Computed values

a Ge dangling bond (backed by two Si and one Ge) with added H near the interface of SiO2 on relaxed Si0.25Ge0.75(001) (1.4 Å from interface 1 on the Si0.25Ge0.75 side) was studied in HSE06 (remark: one site in one model; shallow levels aren't counted; a lower structure may be missing), where its charge state with the lowest formation energy at every Fermi level in the Si0.25Ge0.75 gap equals 0.00 e.